When Mg replacing Sn in rutile stannic oxide (charge +1, spin 3/2, about Cs symmetry, nucleus: Sn with 6 O at 2.02 to 2.20 Å, 2.2 Å from the atom with the most spin, mean of 2 alike) is calculated with r2SCAN on HSE06 geometries (remark: a lower, rearranged state exists; the ground state is unsure; the isotropic part lacks core polarization), the a_iso(¹¹⁹Sn) is 49.2 MHz and the axial hyperfine parameter b(¹¹⁹Sn) in A∥ = a + 2b is 1.85 MHz.
We ran RPBE on the Ti adatom on Si/Ti-terminated FeB-type TiSi(110) (ideal cut) (remark: the same calculation in r2SCAN missed its lab check on pure metals' adatoms; a lower path may exist; uses lower magnetic states in which it wasn't relaxed; another, rearranged cut of this plane is lower; this ideal face wouldn't be stable in equilibrium) and found that its diffusion barrier E_m perpendicular to [001] is 2.31 eV and its E_f + E_m, diffusion ⊥ [001], stoichiometric, 300 °C is 3.22 eV.